Calculated properties

r2SCAN+rVV10 run on Bi2AsSe (R-3m) finished: occupied As 4p band centre relative to E_F = -3.26 eV, number of 4p electrons per selenium atom in filled states = 4.5, occupied Se 4p band centre relative to E_F = -3.62 eV
r²SCAN run on Cr5SnS8 (Cm) finished: occupied S 3p band centre relative to E_F = -4.13 eV
r²SCAN run on Y8SiSe3S3 (R-3m) finished: occupied S 3p band centre relative to E_F = -5.44 eV
r²SCAN run on YMo2SiC (Cmcm) finished: occupied C 2p band centre relative to E_F = -3.39 eV
r2SCAN+rVV10 run on La8GeSe7 (Fm-3m) finished: occupied Ge 4p band centre relative to E_F = -1.71 eV, number of 4p electrons per selenium atom in filled states = 4.5, occupied Se 4p band centre relative to E_F = -4.38 eV
r²SCAN run on YCo2GeC (Cmcm) finished: occupied Ge 4p band centre relative to E_F = -3.73 eV, number of 2p electrons per carbon atom in filled states = 3.2, occupied C 2p band centre relative to E_F = -4.25 eV
r2SCAN+rVV10 run on La4GaPS2 (P2/m) finished: occupied Ga 4p band centre relative to E_F = -0.59 eV, number of 3p electrons per phosphorus atom in filled states = 3.8, occupied P 3p band centre relative to E_F = -2.25 eV, number of 3p electrons per sulfur atom in filled states = 4.6, occupied S 3p band centre relative to E_F = -4.08 eV
r2SCAN+rVV10 run on La3P2S (P-3m1) finished: occupied S 3p band centre relative to E_F = -4.36 eV
r2SCAN+rVV10 run on Yb2CdSb2 (Cmc21) finished: occupied Sb 5s band centre relative to E_F = -9.97 eV, number of 5p electrons per antimony atom in filled states = 3.9, occupied Sb 5p band centre relative to E_F = -2.97 eV
r²SCAN run on TaNbSi2As2 (P4mm) finished: occupied As 4s band centre relative to E_F = -11.55 eV, number of 4p electrons per arsenic atom in filled states = 3.4, occupied As 4p band centre relative to E_F = -3.86 eV
r2SCAN+rVV10 run on La2SeS (Pmmn) finished: occupied S 3p band centre relative to E_F = -4.68 eV
r2SCAN+rVV10 run on ZnGaSb2 (I-42d) finished: occupied Sb 5s band centre relative to E_F = -8.93 eV, number of 5p electrons per antimony atom in filled states = 3.7, occupied Sb 5p band centre relative to E_F = -2.17 eV
r²SCAN run on Y6SbP3S2 (C2/m) finished: occupied P 3p band centre relative to E_F = -3.28 eV, number of 3p electrons per sulfur atom in filled states = 4.8, occupied S 3p band centre relative to E_F = -4.89 eV
r2SCAN+rVV10 run on YScBiSe (R3m) finished: occupied Bi 6p band centre relative to E_F = -2.30 eV, number of 4p electrons per selenium atom in filled states = 4.7, occupied Se 4p band centre relative to E_F = -4.85 eV
r²SCAN run on La3CrC3 (Cmcm) finished: occupied C 2p band centre relative to E_F = -2.34 eV
r²SCAN run on Y6SbAs2S3 (C2/m) finished: occupied As 4s band centre relative to E_F = -11.41 eV, number of 4p electrons per arsenic atom in filled states = 3.9, occupied As 4p band centre relative to E_F = -3.29 eV, number of 3p electrons per sulfur atom in filled states = 4.7, occupied S 3p band centre relative to E_F = -5.30 eV